Computed values

Compound	System	Method	Remark	Change in the cell's outward dipole (after the step, with any gaseous product gone, from the surface before the step) [e Å]
α-quartz SiO2(10-10) with 7.6 × 10¹⁴ vicinal silanols cm⁻²	etch step (*O)3Si(OH) + HF(g) + H2O(g) → (*O)3SiF + H2O(g) + H2O(g) (HF replacing OH, with H2O as the proton's relay), 1.31 nm² supercell	r2SCAN+rVV10	-	0.00
F-Si(100) surface (2×1, 1 F on each dimer atom)	etch step (*Si)SiF3 + Br2(g) → *SiBr + SiBrF3(g) (Br2 breaking the last Si-Si back bond; once the site has reacted with 2 F2), 1.18 nm² supercell	r2SCAN+rVV10	may include the relief of strain in an etched pit	0.08